First-principles data

| Crystal | Symmetry | System | Method | Remark | Result |
|---|---|---|---|---|---|
| the reaction NbH3Cp2* + H* → NbH3(Cp)* + CpH* on Si-terminated NbSi2(10-12) | - | - | optB88-vdW//rev-vdW-DF2 | the same calculation in rev-vdW-DF2 missed its lab check; the saddle is only one stage's, and another may be higher; the barrier may be far too high, as the path may not begin at the reactant's lowest pose; DFT didn't follow the whole path | activation energy relative to the separately adsorbed reactants 1.45 eV |
| Ni | Fm-3m, no. 225 | Cl_{i} diffusion, FM state, at the energy maximum along the 3D migration path, Cl 4-fold coordinated to Ni | RPBE | rough, from a coarse k-mesh | trace of the relaxation volume tensor 23.5 Å³ |
| gas-phase dissociation Si(iPr)Cl2⁺ → SiCl2 + iPr⁺ | - | - | ωB97M-V//ωB97X-D3(BJ) | not checked against measurements | ΔE_diss(0 K) 1.88 eV |
| bare amorphous InGaZnO4 substrate | - | surface In atom (bonded to 4 O, and to O of the adsorbate; 1.1 Å below the adsorbate-free surface's top heavy atom) beside reacted acetic acid (split into C2H3O2 (on In and Zn) and H (on O)), coverage 0.86 × 10¹⁴ cm⁻² | HSE06 ΔSCF on r²SCAN+rVV10 geometries | its lab check passed, but had no case like this; one small patch, and a learned potential made the glass; other products may be lower | In 3d5/2 BE shift from the substrate signal 0.46 eV |
| M-phase (P21/c) HfO2 (001) film with 6 layers of metal ions and vacuum on both sides | - | 1 substitutional (NH)_O per 26 Å² of each surface | r²SCAN+rVV10 | not checked against measurements | relative change in interlayer spacing from the bulk value for cation layers 1 and 2 (layer 1 at the surface, mean of the two faces) 0.8 %; relative change in interlayer spacing from the bulk value for cation layers 2 and 3 (layer 1 at the surface, mean of the two faces) 1.3 %; relative change in interlayer spacing from the bulk value for cation layers 3 and 4 (layer 1 at the surface, mean of the two faces) 1.0 % |
| β-Si3N4 | - | Zr-on-Si substitution (Zr_{Si}), lowest-energy configuration for each charge state | HSE | not checked against measurements | acceptor ionization energy (0/−) 4.48 eV; rate of change with pressure of ET − EV for the (0/-1) level 10 meV/GPa; pressure coefficient of the (0/-1) transition level relative to the conduction band, as depth below the CBM 3 meV/GPa |
| the gas-phase dissociative electron attachment e⁻ + W(NtBu)(NMe2)2 → W(NMe2)2 + NtBu⁻ | - | - | B2GP-PLYP-D3(BJ)//ωB97X-D3(BJ) | not checked against measurements; a ground state's spin is unsure | thermochemical reaction threshold ΔE(0 K) 5.96 eV |
| Li2Pd | P6/mmm, no. 191 | DFT-r2SCAN optimised crystal structure | LAK | the lattice has imaginary phonons at 295 K in one or more functionals | areal ballistic conductance for transport normal to the (0001) plane 0.835 ×10¹⁵ S/m²; areal ballistic conductance for transport normal to the (10-10) plane 0.433 ×10¹⁵ S/m²; areal ballistic conductance for transport normal to the (11-20) plane 0.419 ×10¹⁵ S/m²; areal ballistic conductance for transport normal to the (10-11) plane 0.723 ×10¹⁵ S/m² |
| gaseous AlH2F | - | name: fluorodihydridoaluminium | ωB97M-V//ωB97X-D3(BJ) | not checked against measurements | adiabatic electron affinity (AEA) 0.22 eV; anion vertical detachment energy 1.00 eV |
| Al | Fm-3m, no. 225 | Ca substituting for Al at an intrinsic stacking fault (ISF) on (111) | RPBE on rescaled r²SCAN geometries (VASP) | not checked against measurements | ΔE_seg (site adjacent to the fault plane, nearest position, negative = segregation favored) -0.214 eV |
| silicon (100) surface, initially bare with p(2×2) buckled dimers, with 5.1 × 10¹⁴ Br atoms/cm² adsorbed | - | removal of one surface atom as SiBr2(g), 1.18 nm² surface cell | HSE06//r²SCAN+rVV10 | not checked against measurements; an upper bound | removal energy at the easiest site found, with any ligands taken from the surface 5.09 eV |
| Zr3Cu4Si6 | I4/mmm, no. 139 | DFT-r2SCAN optimised crystal structure | r²SCAN | - | ρ₀λ product along a (constant mean free path approximation) 19.0 ×10⁻¹⁶ Ω m²; product of bulk resistivity and electron mean free path for current along c, with constant mean free path 52.2 ×10⁻¹⁶ Ω m²; product of bulk resistivity and electron mean free path ρ0λ (constant λ, conductivity averaged over directions) 24.1 ×10⁻¹⁶ Ω m² |
| O at the coincidence interface of Cu(111) with Al-terminated wurtzite AlN(0001) | - | one solute atom per 0.72 nm², matched at 13:9 surface cells, rotated by 13.9°, AlN strained by -2.2% and -2.2% | r²SCAN | not checked against measurements; an idealized interface, with no sites tried inside the AlN | segregation energy at the most stable site, relative to an interstitial site in bulk Cu (negative = favorable segregation) -2.54 eV |
| O in place of C in the a-HfO2 stack between Ti3AlC(001) electrodes | - | in the electrode, 2.0 Å from interface 1, coordinated by 6 Ti, 7.2×10¹³ cm⁻² | r²SCAN | one site in one model; not checked against measurements | formation energy at the electrode's Fermi level (against O2 molecules and graphite) -3.34 eV |
| gaseous Hdmap | - | name: 1-dimethylamino-2-propanol | ωB97M-V//ωB97X-D3(BJ) | - | energy change on structural relaxation of the cation after vertical ionization -1.19 eV |
| N on O's site in amorphous In-Ga-Zn oxide (In:Ga:Zn = 2:1:3) | - | at an O site originally bonded to Zn at 1.88 Å, Zn at 1.92 Å, In at 2.04 Å | DD-PBE0 | a learned potential made the glass; not checked against measurements, and a related check on crystals missed; a single hole may be bound too weakly; one site in one model | charge-state transition level (0/−) under the CBM 0.48 eV; acceptor ionization energy (0/−) 2.57 eV |
| a-SiOCN containing 11 at.% H (Si40O40N18C10H14 cell) | - | one NH3 molecule, diffusion bottleneck of a single cell, in an Si7N2O5 ring, centered 1.31 Å from the closest atom of the guest-free glass, closest contact d(H–O) = 1.53 Å | r²SCAN on r²SCAN+rVV10 geometries | not checked against measurements; the glass is a bond-switching model | ETS − E_gas for permeation (TS: highest point of the easiest path through the glass, gas: free-gas reference state) 1.27 eV; Ea for diffusion (highest transition state on the easiest route through the glass vs. the most stable site) 1.84 eV |
| ordered Hf0.5Zr0.5O2 | Pc, no. 7 | Cu-on-Hf substitution (Cu_{Hf}), polar orthorhombic phase, Hf and Zr in alternate (001) planes, charge -2, spin 1/2, about C1 symmetry, nucleus: Hf with 7 O at 2.04 to 2.30 Å, 3.65 Å from the atom with the most spin | DD-PBE0 on HSE06 geometries | hardly checked against measurements for such a metal; the isotropic part lacks core polarization | ¹⁷⁷Hf Fermi contact hyperfine interaction 2.67 MHz; dipolar ¹⁷⁷Hf hyperfine coupling constant T (A∥ = a_iso + 2T) 0.50 MHz |
| CSL Σ=3 asymmetric tilt boundary in fcc Cu, with (11 11 -7) of one grain facing (-1 -1 17) of the other and a common [1-10] tilt axis | - | - | LAK + Landauer transport | the same calculation in r2SCAN missed its lab check | resistance-area product 0.122 fΩ m²; mean electron reflectance with the (11 11 -7) grain as the incident side 12.7 %; mean electron reflectance with the (-1 -1 17) grain as the incident side 11.4 %; Landauer conductance per unit area 0.9833 ×10¹⁵ S/m² |
| gaseous MoF4Cl⁻ | - | triplet, anion of: chlorotetrafluoromolybdenum | PBE0-D3(BJ)//ωB97X-D3(BJ) | the singlet is spin-contaminated, so the true gap is probably about twice this | electronic energy difference (singlet minus triplet) 0.39 eV |
| MoF6 adsorbed on the bare (0001) facet of Ru | - | coverage 0.99 per nm², reacted: split into MoF5 (on Ru) and F (on Ru), 1 Mo-F bond opened | vdW-DF2 | the same calculation in r2SCAN+rVV10 missed its lab check; other products may be lower | energy change on reactive adsorption of the gas-phase molecule (negative if exothermic) -1.79 eV |
| OH-terminated α-cristobalite SiO2(101), 4.9 single SiOH/nm² | - | reaction O-SiMe3* + SiH2Cl2 → O-SiH2Cl* + SiMe3Cl (inhibitor's displacement; following O-H* + SiMe3(NMe2) → O-SiMe3* + HNMe2; the grafted Si is bonded to one O of the surface), 1.63 nm² surface cell | transition-state theory on ωB97M-V//r²SCAN+rVV10 with a CCSD(T) cluster correction | not checked against measurements | log₁₀ of the first-order rate constant for reaction from the adsorbed state, in s⁻¹, at 300 °C -11.1; log₁₀ of the first-order rate constant for reaction from the adsorbed state, in s⁻¹, at 400 °C -7.9 |
| amorphous Al2O3 surface with an OH density of 7.2 nm⁻² | - | reaction O-[C3H9Si]* + MoO2Br2 → O-MoO2Br* + [C3H9Si]Br at a full inhibitor layer of (dimethylamino)trimethylsilane (bound by SiMe3(NMe2) + H* → SiC3H9* + C2H7N; 2.7 per nm²), less one molecule per cell,, 10 Pa gas pressure, 1.11 nm² cell | transition-state theory on ωB97M-V//r²SCAN+rVV10 | not checked against measurements; one patch of a glass that a learned potential made; the slab has a lower form; with estimated vibrations | base-10 logarithm of the unimolecular rate constant from the adsorbed state in s⁻¹ at 400 °C 1.7 |
| gas-phase dissociative ionization e⁻ + SiH(NMe2) → SiH⁺ + NMe2 + 2 e⁻ | - | - | CCSD(T)//ωB97X-D3(BJ) | not checked against measurements | thermochemical reaction threshold ΔE(0 K) 12.03 eV |
| [SbCl2(OH)2]⁻ dissolved in water | - | disphenoidal geometry, multiplicity 1 | B3LYP-D4/C-PCM with 12 explicit outer waters | - | mean distance from antimony to the coordinated chlorine atoms 2.713 angstrom; average Sb–O distance to the hydroxo ligands 2.011 angstrom; number of H-bonds donated to outer-shell waters 2; number of hydrogen bonds accepted from outer-sphere water molecules 6 |
| amorphous In-Ga oxide (In:Ga = 1:1) | - | In atom (bonded to 6 O at 2.10 to 2.40 Å), defect-free, quenched sample 4 | LAK on r²SCAN geometries | such values missed their lab check, which had only other elements; a learned potential made the glass | C_Q (e²qQ/h) of ¹¹⁵In 159 MHz |
| polar orthorhombic (Pca21) HfO2 with Ce on 12.5% of the cation sites | - | coherently strained (001) film, 0% biaxial, disorder represented by one Hf28Ce4O64 quasirandom cell, single ferroelectric domain, 1-axis long, 3-axis parallel to the fluorite-referenced polarization | LDA | not checked against measurements | piezoelectric modulus d33,f of a laterally clamped film along the surface normal -4.07 pm/V |
| iron on the gallium site near the interface of a-Al2O3 on a-InGaZnO4 | - | 2.3 Å from interface 1 on the amorphous InGaZnO4 side | TASK | one site in one model; one charge is only metastable; the glass itself may hold the carrier; the same calculation in HSE06 missed its lab check | E(+2/+1) − EV, with EV of amorphous InGaZnO4 -0.46 eV |
| AlAs | F-43m, no. 216 | intrinsic SF on (111) | PBEsol on r²SCAN geometries | - | fault-induced potential step ΔV (electron potential energy), crossing towards the cation face 0.048 eV |
| 5-coordinated surface site of ScF3 (100) | - | reaction Sc(OCH3)3* → Sc vacancy + Sc(OCH3)3(g) at a top Sc atom (originally bonded to 5 F), 1.62 nm² surface cell | ωB97M-V//r²SCAN+rVV10 | not checked against measurements; a state may be metastable; the vacancy's form may be peculiar to r2SCAN+rVV10 | energy cost of releasing the etch product from the surface into the gas phase 5.47 eV |
| interstitial Cl atom in a stack of amorphous SiO2 between two Mo(110) electrodes, with 1.8 excess O atoms per nm² | - | separation of 1.9 Å from the electrode's top atomic plane facing interface 1, areal concentration 8.9×10¹³ cm⁻² | GGA-PBEsol | one site in one model; only its sign was checked against measurements | ΔΦe, positive for increasing effective work function 0.01 eV |
| amorphous Si2N2O with 1.7 NH2, 3.4 OH and 3.4 NH per nm² | - | reaction O-[C3H9Si]* + HfCl4 → O-HfCl3* + [C3H9Si]Cl at a full inhibitor layer of (dimethylamino)trimethylsilane (bound by SiMe3(NMe2) + H* → SiC3H9* + C2H7N; 2.5 per nm²), less one molecule per cell,, 1.18 nm² cell, gas at 10 Pa | transition-state theory on ωB97M-V//r²SCAN+rVV10 | not checked against measurements; its edge-sharing tetrahedra may be unusually reactive; one patch of a glass that a learned potential made; the slab has a lower form; with estimated vibrations | log10(net TOF / s⁻¹) at 150 °C, without competing reactions -6.2; log10(net TOF / s⁻¹) at 250 °C, without competing reactions -4.9; log10(net TOF / s⁻¹) at 350 °C, without competing reactions -4.3 |